DFT results

## Zr2Si [I4/mcm]
r2SCAN results
lattice constant a: 6.635 Å
lattice constant c: 5.289 Å
density: 6.006 g/cm³
mean distance to the nearest neighbour: 2.768 Å
mean distance from Zr to its 15 nearest neighbours: 3.215 Å
experiment: a = 6.612, c = 5.294 Å (CuAl2 type (C16), X-ray diffraction), density 5.96 g/cm³ (C16 tetragonal)